At the DFT-r2SCAN level, cubic ruthenium monosilicide (Pm-3m) (in uniaxial strain normal to (111), lateral lattice held) (remark: past the first instability in r2SCAN) shows a distance between the Ru-Si neighbours that the load stretches most (at 45% tensile strain) of 3.658 Å, a distance between the Ru-Si neighbours that the load stretches most (at 48% tensile strain) of 3.734 Å, a distance between the Ru-Si neighbours that the load stretches most (at 51% tensile strain) of 3.810 Å, a distance between the Ru-Si neighbours that the load stretches most (at 54% tensile strain) of 3.885 Å, a distance between the Ru-Si neighbours that the load stretches most (at 57% tensile strain) of 3.961 Å and a distance between the Ru-Si neighbours that the load stretches most (at 60% tensile strain) of 4.037 Å.